Computed values

compound; system; method; remark; result
Ga-doped 3C-SiC (F-43m, 7.6×10²⁰ cm⁻³, 1.56% of Si sites substituted); periodic array of neutral dopants, at the undoped r2SCAN lattice, no spin-orbit coupling; HSE06 on r2SCAN geometries; "not checked against measurements; its carriers are neither clearly free nor bound; the valence band edge is ill-defined"; "shift on doping of the lowest level into which the valence band edge splits -0.302 eV; spectral weight of the lowest level into which the valence band edge splits 18 %; shift on doping of the second-lowest level into which the valence band edge splits 0.139 eV; spectral weight of the second-lowest level into which the valence band edge splits 80 %"
4H-SiC (P63mc) doped with aluminum to 1.3×10²¹ cm⁻³ (2.78% of the silicon sites); periodic array of neutral dopants, site beside 4 C (hexagonal), at the undoped r2SCAN lattice, site symmetry 3m, no spin-orbit coupling; LAK on r2SCAN geometries; "not checked against measurements; another form is close in energy, and other methods may prefer it"; "shift on doping of the lowest level into which the valence band edge splits -0.412 eV; spectral weight of the lowest level into which the valence band edge splits 10 %; shift on doping of the second-lowest level into which the valence band edge splits 0.110 eV; spectral weight of the second-lowest level into which the valence band edge splits 89 %"
2H-MoSe2 (P63/mmc) with N on 1.56% of the Se sites (5.0×10²⁰ cm⁻³); bulk layered crystal, periodic array of neutral dopants, at the undoped r2SCAN+rVV10 lattice, no spin-orbit coupling; TASK on r2SCAN+rVV10 geometries; "not checked against measurements; its carriers are neither clearly free nor bound; the valence band edge is ill-defined"; "shift on doping of the lowest level into which the valence band edge splits (minority spin) -0.363 eV; spectral weight of the lowest level into which the valence band edge splits (minority spin) 32 %; shift on doping of the second-lowest level into which the valence band edge splits (minority spin) 0.249 eV; spectral weight of the second-lowest level into which the valence band edge splits (minority spin) 65 %"
cubic SiC (3C, F-43m) with 6.25% of the carbon atoms replaced by germanium (3.0×10²¹ cm⁻³); periodic array of neutral dopants, at the undoped r2SCAN lattice, no spin-orbit coupling; HSE06 on r2SCAN geometries; not checked against measurements; "shift on doping of the lowest level into which the valence band edge splits -0.691 eV; spectral weight of the lowest level into which the valence band edge splits 41 %; shift on doping of the second-lowest level into which the valence band edge splits 0.694 eV; spectral weight of the second-lowest level into which the valence band edge splits 55 %"
In₂O₃ in the Ia-3 structure with 3.12% substitution of In by Ta (9.5×10²⁰ cm⁻³); periodic array of neutral dopants, site beside 6 O, at the undoped r2SCAN lattice, site symmetry 2, no spin-orbit coupling; LAK on r2SCAN geometries; "not checked against measurements; another form is close in energy, and other methods may prefer it"; "shift on doping of the lowest level into which the valence band edge splits -0.290 eV; spectral weight of the lowest level into which the valence band edge splits 8 %; shift on doping of the second-lowest level into which the valence band edge splits -0.058 eV; spectral weight of the second-lowest level into which the valence band edge splits 82 %"
SiGe (space group F-43m) doped with 3.7×10²⁰ cm⁻³ Tl occupying 1.56% of the Ge sublattice; ordered alloy, periodic array of neutral dopants, at the undoped r2SCAN lattice, no spin-orbit coupling; LAK on r2SCAN geometries; not checked against measurements; "shift on doping of the lowest level into which the valence band edge splits -0.408 eV; spectral weight of the lowest level into which the valence band edge splits 18 %; shift on doping of the second-lowest level into which the valence band edge splits 0.150 eV; spectral weight of the second-lowest level into which the valence band edge splits 81 %"
SnO2 (P42/mnm) with Si on 3.12% of the Sn sites (8.6×10²⁰ cm⁻³); periodic array of neutral dopants, at the undoped r2SCAN lattice, no spin-orbit coupling; HSE06 on r2SCAN geometries; not checked against measurements; "shift on doping of the lowest level into which the valence band edge splits -0.181 eV; spectral weight of the lowest level into which the valence band edge splits 17 %; shift on doping of the second-lowest level into which the valence band edge splits 0.128 eV; spectral weight of the second-lowest level into which the valence band edge splits 80 %"
InP (F-43m) with Ge on 6.25% of the P sites (1.2×10²¹ cm⁻³); periodic array of neutral dopants, at the undoped r2SCAN+rVV10 lattice, no spin-orbit coupling; HSE06 on r2SCAN geometries; not checked against measurements; "shift on doping of the lowest level into which the valence band edge splits -0.627 eV; spectral weight of the lowest level into which the valence band edge splits 14 %; shift on doping of the second-lowest level into which the valence band edge splits 0.293 eV; spectral weight of the second-lowest level into which the valence band edge splits 84 %"
H-doped β-Ga₂O₃ (C2/m, 1.11% of O sites substituted, 6.3×10²⁰ cm⁻³); periodic array of neutral dopants, site beside 3 Ga (1 of them tetrahedral), at the undoped r2SCAN lattice, site symmetry m, no spin-orbit coupling; LAK on r2SCAN geometries; "not checked against measurements; another form is close in energy, and other methods may prefer it"; "shift on doping of the lowest level into which the valence band edge splits -0.174 eV; spectral weight of the lowest level into which the valence band edge splits 7 %; shift on doping of the second-lowest level into which the valence band edge splits -0.006 eV; spectral weight of the second-lowest level into which the valence band edge splits 88 %"
In2O3 (Ia-3) with Tl on 3.12% of the In sites (9.5×10²⁰ cm⁻³); periodic array of neutral dopants, site beside 6 O, at the undoped r2SCAN lattice, site symmetry 2, no spin-orbit coupling; HSE06 on r2SCAN geometries; "not checked against measurements; another form is close in energy, and other methods may prefer it"; "shift on doping of the lowest level into which the valence band edge splits -0.004 eV; spectral weight of the lowest level into which the valence band edge splits 73 %; shift on doping of the second-lowest level into which the valence band edge splits 0.072 eV; spectral weight of the second-lowest level into which the valence band edge splits 22 %"
niobium-doped In₂O₃ (Ia-3) with [Nb_In] = 1.9×10²¹ cm⁻³ (6.25% of that sublattice); periodic array of neutral dopants, site beside 6 O, at the undoped r2SCAN lattice, site symmetry 2, no spin-orbit coupling; HSE06 on r2SCAN geometries; "not checked against measurements; another form is close in energy, and other methods may prefer it"; "shift on doping of the lowest level into which the valence band edge splits (minority spin) -0.150 eV; spectral weight of the lowest level into which the valence band edge splits (minority spin) 21 %; shift on doping of the second-lowest level into which the valence band edge splits (minority spin) -0.095 eV; spectral weight of the second-lowest level into which the valence band edge splits (minority spin) 60 %"
4H-SiC (P63mc) doped with bismuth to 1.3×10²¹ cm⁻³ (2.78% of the carbon sites); periodic array of neutral dopants, site beside 4 Si (hexagonal), at the undoped r2SCAN lattice, site symmetry 3m, no spin-orbit coupling; TASK on r2SCAN geometries; "not checked against measurements; another form is close in energy, and other methods may prefer it; the valence band edge is ill-defined"; "shift on doping of the lowest level into which the valence band edge splits (majority spin) -0.256 eV; spectral weight of the lowest level into which the valence band edge splits (majority spin) 69 %; shift on doping of the second-lowest level into which the valence band edge splits (majority spin) 0.993 eV; spectral weight of the second-lowest level into which the valence band edge splits (majority spin) 25 %"
P63mc phase of ZnO incorporating 2.6×10²¹ S atoms per cm³ in place of 6.25% of its O atoms; periodic array of neutral dopants, at the undoped r2SCAN lattice, no spin-orbit coupling; r²SCAN; not checked against measurements; "shift on doping of the lowest level into which the valence band edge splits -0.149 eV; spectral weight of the lowest level into which the valence band edge splits 36 %; shift on doping of the second-lowest level into which the valence band edge splits 0.333 eV; spectral weight of the second-lowest level into which the valence band edge splits 53 %"
SiGe (F-43m) with 6.25% of the Ge atoms replaced by Tl (1.5×10²¹ cm⁻³); ordered alloy, periodic array of neutral dopants, at the undoped r2SCAN lattice, no spin-orbit coupling; HSE06 on r2SCAN geometries; not checked against measurements; "shift on doping of the lowest level into which the valence band edge splits -0.977 eV; spectral weight of the lowest level into which the valence band edge splits 12 %; shift on doping of the second-lowest level into which the valence band edge splits 0.311 eV; spectral weight of the second-lowest level into which the valence band edge splits 86 %"
4H-SiC (P63mc) with Sn on 6.25% of the Si sites (3.0×10²¹ cm⁻³); periodic array of neutral dopants, site beside 4 C (hexagonal), at the undoped r2SCAN lattice, site symmetry 3m, no spin-orbit coupling; HSE06 on r2SCAN geometries; "not checked against measurements; another form is close in energy, and other methods may prefer it"; "shift on doping of the lowest level into which the valence band edge splits -0.455 eV; spectral weight of the lowest level into which the valence band edge splits 19 %; shift on doping of the second-lowest level into which the valence band edge splits 0.142 eV; spectral weight of the second-lowest level into which the valence band edge splits 75 %"
rhombohedral InGaZnO₄ (R3m) with Zr substituting for 25% of the Zn (3.1×10²¹ dopants per cm³); crystal with Ga and Zn in separate layers, periodic array of neutral dopants, at the undoped r2SCAN lattice, no spin-orbit coupling; LAK on r2SCAN geometries; "not checked against measurements; the valence band edge is ill-defined"; "shift on doping of the lowest level into which the valence band edge splits -2.403 eV; spectral weight of the lowest level into which the valence band edge splits 8 %; shift on doping of the second-lowest level into which the valence band edge splits -1.172 eV; spectral weight of the second-lowest level into which the valence band edge splits 18 %; shift on doping of the third-lowest level into which the valence band edge splits -1.087 eV; spectral weight of the third-lowest level into which the valence band edge splits 9 %"
rhombohedral InGaZnO₄ (R3m) with Nb substituting for 25% of the Zn (3.1×10²¹ dopants per cm³); crystal with Ga and Zn in separate layers, periodic array of neutral dopants, at the undoped r2SCAN lattice, no spin-orbit coupling; HSE06 on r2SCAN geometries; "not checked against measurements; the valence band edge is ill-defined"; "shift on doping of the lowest level into which the valence band edge splits (majority spin) -2.193 eV; spectral weight of the lowest level into which the valence band edge splits (majority spin) 9 %; shift on doping of the second-lowest level into which the valence band edge splits (majority spin) -1.021 eV; spectral weight of the second-lowest level into which the valence band edge splits (majority spin) 26 %; shift on doping of the third-lowest level into which the valence band edge splits (majority spin) -0.775 eV; spectral weight of the third-lowest level into which the valence band edge splits (majority spin) 9 %"
3C-SiC (F-43m) with In on 3.7% of the C sites (1.8×10²¹ cm⁻³); periodic array of neutral dopants, at the undoped r2SCAN lattice, no spin-orbit coupling; TASK on r2SCAN geometries; not checked against measurements; "shift on doping of the lowest level into which the valence band edge splits (majority spin) -0.267 eV; spectral weight of the lowest level into which the valence band edge splits (majority spin) 79 %; shift on doping of the second-lowest level into which the valence band edge splits (majority spin) 2.153 eV; spectral weight of the second-lowest level into which the valence band edge splits (majority spin) 11 %"
monoclinic β polymorph of Ga₂O₃ (C2/m) with Ga-site B doping (site fraction 8.33%, dopant density 3.2×10²¹/cm³); periodic array of neutral dopants, site beside 4 O, at the undoped r2SCAN lattice, no spin-orbit coupling; HSE06 on r2SCAN geometries; not checked against measurements; "shift on doping of the lowest level into which the valence band edge splits -0.080 eV; spectral weight of the lowest level into which the valence band edge splits 9 %; shift on doping of the second-lowest level into which the valence band edge splits -0.024 eV; spectral weight of the second-lowest level into which the valence band edge splits 76 %"
4H-SiC:Al (P63mc, 0.781% of Si sites, [Al] = 3.8×10²⁰ cm⁻³); periodic array of neutral dopants, site beside 4 C (hexagonal), at the undoped r2SCAN lattice, site symmetry 3m, no spin-orbit coupling; r²SCAN; "not checked against measurements; another form is close in energy, and other methods may prefer it"; "shift on doping of the lowest level into which the valence band edge splits -0.155 eV; spectral weight of the lowest level into which the valence band edge splits 15 %; shift on doping of the second-lowest level into which the valence band edge splits 0.058 eV; spectral weight of the second-lowest level into which the valence band edge splits 83 %"
2H-WSe₂ (P63/mmc) with 6.25% of the Se atoms replaced by P (2.0×10²¹ cm⁻³); bulk layered crystal, periodic array of neutral dopants, at the undoped r2SCAN+rVV10 lattice, no spin-orbit coupling; LAK on r2SCAN+rVV10 geometries; not checked against measurements; "shift on doping of the lowest level into which the valence band edge splits -0.669 eV; spectral weight of the lowest level into which the valence band edge splits 19 %; shift on doping of the second-lowest level into which the valence band edge splits 0.353 eV; spectral weight of the second-lowest level into which the valence band edge splits 78 %"
zirconium-doped In₂O₃ (Ia-3) with [Zr_In] = 1.9×10²¹ cm⁻³ (6.25% of that sublattice); periodic array of neutral dopants, site beside 6 O, at the undoped r2SCAN lattice, site symmetry 2, no spin-orbit coupling; TASK on r2SCAN geometries; "not checked against measurements; another form is close in energy, and other methods may prefer it"; "shift on doping of the lowest level into which the valence band edge splits -0.165 eV; spectral weight of the lowest level into which the valence band edge splits 39 %; shift on doping of the second-lowest level into which the valence band edge splits -0.071 eV; spectral weight of the second-lowest level into which the valence band edge splits 50 %"
cubic SiC (3C, F-43m) with 3.12% of the carbon atoms replaced by tellurium (1.5×10²¹ cm⁻³); periodic array of neutral dopants, at the undoped r2SCAN lattice, no spin-orbit coupling; HSE06 on r2SCAN geometries; not checked against measurements; "shift on doping of the lowest level into which the valence band edge splits -0.788 eV; spectral weight of the lowest level into which the valence band edge splits 11 %; shift on doping of the second-lowest level into which the valence band edge splits 0.064 eV; spectral weight of the second-lowest level into which the valence band edge splits 87 %"
InP (space group F-43m) doped with 7.3×10²⁰ cm⁻³ C occupying 3.7% of the In sublattice; periodic array of neutral dopants, at the undoped r2SCAN+rVV10 lattice, site symmetry 3m, no spin-orbit coupling; r²SCAN; "not checked against measurements; another form is close in energy, and other methods may prefer it"; "shift on doping of the lowest level into which the valence band edge splits (majority spin) -0.266 eV; spectral weight of the lowest level into which the valence band edge splits (majority spin) 9 %; shift on doping of the second-lowest level into which the valence band edge splits (majority spin) -0.024 eV; spectral weight of the second-lowest level into which the valence band edge splits (majority spin) 60 %; shift on doping of the third-lowest level into which the valence band edge splits (majority spin) 0.394 eV; spectral weight of the third-lowest level into which the valence band edge splits (majority spin) 17 %"
SnO2 (P42/mnm) with P on 6.25% of the Sn sites (1.7×10²¹ cm⁻³); periodic array of neutral dopants, at the undoped r2SCAN lattice, no spin-orbit coupling; HSE06 on r2SCAN geometries; not checked against measurements; "shift on doping of the lowest level into which the valence band edge splits -0.385 eV; spectral weight of the lowest level into which the valence band edge splits 8 %; shift on doping of the second-lowest level into which the valence band edge splits 0.142 eV; spectral weight of the second-lowest level into which the valence band edge splits 87 %"
2H-MoTe₂ (P63/mmc) with 6.25% of the Te atoms replaced by P (1.6×10²¹ cm⁻³); bulk layered crystal, periodic array of neutral dopants, at the undoped r2SCAN+rVV10 lattice, no spin-orbit coupling; LAK on r2SCAN+rVV10 geometries; "not checked against measurements; its carriers are neither clearly free nor bound; the valence band edge is ill-defined"; "shift on doping of the lowest level into which the valence band edge splits -0.344 eV; spectral weight of the lowest level into which the valence band edge splits 46 %; shift on doping of the second-lowest level into which the valence band edge splits 0.611 eV; spectral weight of the second-lowest level into which the valence band edge splits 49 %"
3C-SiC (F-43m) with Sn on 0.926% of the C sites (4.5×10²⁰ cm⁻³); periodic array of neutral dopants, at the undoped r2SCAN lattice, no spin-orbit coupling; r²SCAN; not checked against measurements; "shift on doping of the lowest level into which the valence band edge splits -0.082 eV; spectral weight of the lowest level into which the valence band edge splits 84 %; shift on doping of the second-lowest level into which the valence band edge splits 0.744 eV; spectral weight of the second-lowest level into which the valence band edge splits 12 %"
lanthanum-doped In₂O₃ (Ia-3) with [La_In] = 1.9×10²¹ cm⁻³ (6.25% of that sublattice); periodic array of neutral dopants, site beside 6 O, at the undoped r2SCAN lattice, site symmetry 2, no spin-orbit coupling; TASK on r2SCAN geometries; "not checked against measurements; another form is close in energy, and other methods may prefer it"; "shift on doping of the lowest level into which the valence band edge splits -0.141 eV; spectral weight of the lowest level into which the valence band edge splits 19 %; shift on doping of the second-lowest level into which the valence band edge splits -0.059 eV; spectral weight of the second-lowest level into which the valence band edge splits 39 %; shift on doping of the third-lowest level into which the valence band edge splits 0.015 eV; spectral weight of the third-lowest level into which the valence band edge splits 34 %"
monoclinic β polymorph of Ga₂O₃ (C2/m) with Ga-site Ce doping (site fraction 8.33%, dopant density 3.2×10²¹/cm³); periodic array of neutral dopants, site beside 6 O, at the undoped r2SCAN lattice, no spin-orbit coupling; r²SCAN; "not checked against measurements; dopant states pin the Fermi level, so the carrier count is an estimate"; "shift on doping of the lowest level into which the valence band edge splits (minority spin) -0.115 eV; spectral weight of the lowest level into which the valence band edge splits (minority spin) 24 %; shift on doping of the second-lowest level into which the valence band edge splits (minority spin) -0.066 eV; spectral weight of the second-lowest level into which the valence band edge splits (minority spin) 55 %"
P-4m2 Si₃Ge doped with 1.5×10²¹ cm⁻³ N (12.5% of the Ge sites); ordered alloy, periodic array of neutral dopants, at the undoped r2SCAN lattice, site symmetry m, no spin-orbit coupling; HSE06 on r2SCAN geometries; "not checked against measurements; another form is close in energy, and other methods may prefer it"; "shift on doping of the lowest level into which the valence band edge splits (minority spin) -0.140 eV; spectral weight of the lowest level into which the valence band edge splits (minority spin) 47 %; shift on doping of the second-lowest level into which the valence band edge splits (minority spin) -0.035 eV; spectral weight of the second-lowest level into which the valence band edge splits (minority spin) 32 %"
4H-SiC (P63mc) doped with boron to 3.0×10²¹ cm⁻³ (6.25% of the silicon sites); periodic array of neutral dopants, site beside 4 C (hexagonal), at the undoped r2SCAN lattice, site symmetry 3m, no spin-orbit coupling; HSE06 on r2SCAN geometries; "not checked against measurements; another form is close in energy, and other methods may prefer it"; "shift on doping of the lowest level into which the valence band edge splits -0.371 eV; spectral weight of the lowest level into which the valence band edge splits 12 %; shift on doping of the second-lowest level into which the valence band edge splits 0.449 eV; spectral weight of the second-lowest level into which the valence band edge splits 85 %"
GaN (P63mc) with Te on 6.25% of the N sites (2.7×10²¹ cm⁻³); periodic array of neutral dopants, at the undoped r2SCAN lattice, no spin-orbit coupling; r²SCAN; "not checked against measurements; its carriers are neither clearly free nor bound; the valence band edge is ill-defined"; "shift on doping of the lowest level into which the valence band edge splits -0.291 eV; spectral weight of the lowest level into which the valence band edge splits 64 %; shift on doping of the second-lowest level into which the valence band edge splits 1.131 eV; spectral weight of the second-lowest level into which the valence band edge splits 26 %"